{"formula": "fluorinated bixbyite In2O3(111), with 3.4 bridging F per nm²", "case": "recoil ejection of F from the surface, kick 25° from the outward normal at a random open azimuth to the F atom, which has 2 F-In bonds to the surface and is outermost, 1.78 nm² cell at 0 K", "xc": "r²SCAN", "mean length of its F-In bonds to the surface (before the kick) [Å]": 2.25, "Bader charge of the kicked F (before the kick) [e]": -0.78, "mean Bader charge of the In bonded to it (before the kick) [e]": 1.98}